Simulation summary

- the reaction SiH3N(C(CH3)(NCH3))(CH3)* → Me-amd* + SiH3* on Ru(10-15), Me-amd: N,N'-dimethylacetamidinate: harmonic transition-state theory on r2SCAN+rVV10//rev-vdW-DF2 (remark: the same calculation in rev-vdW-DF2 missed its lab check on barriers; it probably has a faster way to split; further bonds break past the saddle) log10 of the forward rate coefficient in s⁻¹ at 200 °C 3.5, log10 of the forward rate coefficient in s⁻¹ at 300 °C 5.2, log10 of the forward rate coefficient in s⁻¹ at 400 °C 6.5, log10(k_rev/s⁻¹) at 300 °C, per site at unit coverages 2.0, log10 of the reaction probability per incident gas molecule at 300 °C 0.0
- reaction Rh(acac)* → Rh(CH3C(O)CHC(CH2)O)* + H* on Rh(111), acac: acetylacetonate: harmonic transition-state theory on optB88-vdW//rev-vdW-DF2 (remark: the same calculation in rev-vdW-DF2 missed its lab check on barriers) log10 of the forward rate coefficient in s⁻¹ at 200 °C 8.8, log10 of the forward rate coefficient in s⁻¹ at 300 °C 9.4, log10 of the forward rate coefficient in s⁻¹ at 400 °C 9.8, log10(k_rev/s⁻¹) at 300 °C, per site at unit coverages 5.5